Computed values

transition-state theory on optB88-vdW//r2SCAN+rVV10 run on amorphous HfO2 with 6.7 OH per nm², reaction OctPO3H2 → C8H18O3P* + H* (by O-H scission; OctPO3H2 = octylphosphonic acid), 2.39 nm² cell, gas at 10 Pa (remark: r2SCAN+rVV10 missed its lab check on sticking probabilities; a lower path may exist; one patch of a glass that a learned potential made; with estimated vibrations) finished: log10(k/s⁻¹) from the adsorbed state at 250 °C = 12.8